Computed values

crystal	symmetry	method	Ga 4s electron count per atom (filled states)	centroid of the occupied Ga 4s PDOS (E_F = 0) [eV]	Ga 4p electron count per atom (filled states)	centroid of the occupied Ga 4p PDOS (E_F = 0) [eV]	Sn 5s electron count per atom (filled states)	centroid of the occupied Sn 5s PDOS (E_F = 0) [eV]
cubic Ga7Sn	No. 225	r2SCAN meta-GGA	1.3	-5.01	1.7	-4.34	1.4	-6.57